Computed values

| compound | system | theory | remark | result |
|---|---|---|---|---|
| otherwise clean Si(001)-2×1 with rebonded SB steps | reaction SiH2Cl* → SiHCl* + H* (decomposition of an adsorbed fragment; the group's H moves to a surface Si atom that is two bonds from its site, and its Si atom bonds to a surface Si atom that is bonded to its site) at two neighbouring rebonded atoms at a step's foot (Si-SiH2Cl and Si-Cl), 4.73 nm² cell | r²SCAN+rVV10 | a bare dimer is flat rather than buckled in some state; the steps were kept buckled, though a level form with spins is lower in some methods | length of the new H-Si bond in the product 1.49 Å; length of the new Si-Si bond in the product 2.34 Å |
| Si0.5Ge0.5(100)-2×1 surface with one chlorine atom bonded to each end of every dimer | reaction Cl* + Si2H6 → H* + SiH2(SiH3)Cl, 1.22 nm² supercell | r²SCAN+rVV10 | one random arrangement of the alloy | length of the new H-Si bond in the product 1.49 Å |